First-principles data

Task: estimate the rev-vdW-DF2//r²SCAN+rVV10 result for the reaction H(g) + Cl* → HCl(g) (abstraction by a radical) at a surface Si atom on chlorine-terminated Si(001)-2×1 surface, in-plane strain −1.5% (positive = tensile) (2.29 nm² cell) (remark: not checked against measurements).
Answer: adsorption energy before reaction, E(adsorbed) − E(separated) -0.05 eV, ΔE_rxn from the separated reactants to the separated products -0.50 eV, ΔE_rxn from the separated reactants to the adsorbed products, prior to desorption -0.74 eV and energy cost of desorbing the gaseous product from the surface 0.24 eV